{"compound": "C12H8AuN5O3", "space_group": "C2", "method": "LDA", "remark": "doubtful: it includes the strain energy of another functional's geometry", "heat of formation [eV/atom]": -0.04}
{"compound": "Cu3SSe3V", "space_group": "R3m, No. 160", "method": "PET-OMat-S+D3(BJ) (machine-learned potential)", "heat of formation [eV/atom]": -0.44}
{"compound": "Al3Cd3Ir2Rh4", "space_group": "Pmmm, No. 47", "method": "PET-OMat-S (machine-learned potential)", "heat of formation [eV/atom]": -0.54}
{"compound": "CoRhSe4Ti", "space_group": "Cm, No. 8", "method": "PET-OMat-S (machine-learned potential)", "heat of formation [eV/atom]": -0.63}
{"compound": "In2F3", "space_group": "C2/m", "method": "PET-MAD-S 1.6 (machine-learned potential)", "heat of formation [eV/atom]": -2.25}
{"compound": "MnNiRhZn", "space_group": "Pmmm, No. 47", "method": "SevenNet-0 (machine-learned potential)", "heat of formation [eV/atom]": -0.24}
{"compound": "CdInLa", "space_group": "P6_3mc, No. 186", "method": "PET-MAD-S 1.6 (machine-learned potential)", "heat of formation [eV/atom]": -0.60}
{"compound": "Au3Ni6PdSn2", "space_group": "P-3m1, No. 164", "method": "r²SCAN", "heat of formation [eV/atom]": -0.03}
{"compound": "CGa4O4", "space_group": "Cmc2_1, No. 36", "method": "SevenNet-l3i5 (machine-learned potential)", "heat of formation [eV/atom]": -1.33}
{"compound": "Nb3TiB2Sn2", "space_group": "P3m1", "method": "PET-OMAD-S (machine-learned potential)", "heat of formation [eV/atom]": -0.50}
{"compound": "La2PbI2", "space_group": "R-3m", "method": "r²SCAN+rVV10", "heat of formation [eV/atom]": -1.53}
{"compound": "Al8As3P5", "space_group": "Amm2, No. 38", "system": "38% unlike-species pairs, Amm2 ordering", "method": "MACE-MPA-0 (machine-learned potential)", "heat of formation [eV/atom]": -0.58}